Simulation summary

rVV10 predicts that SnCdGeO2Br2 (Cm) has a hole mass (harmonic mean over directions) of 1.184 m_e and a highest zone-centre vibration of the computed cell of 464.1 cm⁻¹.
PBEsol+SOC predicts that Mn2NiPt9 (P-3m1) has a magnetic moment of 0.76 μB/atom.
LC-ωPBE+SOC predicts that HfSn3S6Se2 (R-3m) has a calculated smallest direct gap of 5.898 eV.
PBEsol gives Sn2Cd2P3Sb (C2) (+3% biaxial strain in the (010) plane) (remark: without LO-TO splitting) a highest zone-center phonon of 308 cm-1.
MACE-MPA-0 (machine-learned potential) predicts that LiHg2GaTe4 (I-42m) has a lowest optical phonon at the zone centre (negative if imaginary) of 24.36 cm⁻¹.
r2SCAN gives PtBaSe6 (P-1) a formation energy of -0.64 eV/atom.
TM predicts that Cu2Si2S3O3 (Pmm2) (remark: doubtful: it includes the strain energy of another functional's geometry) has an energy of mixing from CuSiO3 and CuSiS3 in the Pmma structure of 109.7 meV/atom.
r2SCANh predicts that LiCsSO4 (F-43m) has a calculated smallest direct gap of 6.867 eV.
MACE-MPA-0 (machine-learned potential) gives TaHfCo4Si4 (Cmmm) a formation energy of -0.63 eV/atom.
PBEsol gives TeSeO6 (R-3) (+2.4% uniaxial strain along [0001]) (remark: without LO-TO splitting) a highest zone-center phonon of 718 cm-1.
MACE-MPA-0 (machine-learned potential) predicts that CaSr5Ge2O2 (I4/mmm) has a formation energy of -1.48 eV/atom.
vdW-DF2 gives ZnRhLa2C (P4/mmm) a density of states within about 0.2 eV of the Fermi level of 0.742 states/eV per atom.
PBEsol gives ZrCoNi4 (F-43m) (at 2.5 GPa) (remark: without LO-TO splitting) a highest zone-center phonon of 421 cm-1.
r2SCAN gives AgCuIn2Te4 (I-4) (at 4 GPa) a volume of 29.9 Å³/atom.
MACE-MPA-0 (machine-learned potential) gives Ca4PCl5 (C2/m) (+2% uniaxial strain along [100], other dimensions held) an energy relative to the unstrained cell of 1.879 meV/atom and a uniaxial stress, positive in tension of 0.999 GPa.
rVV10 gives V2TaS5Se (P3m1) a magnetic moment of 0.20 μB/atom.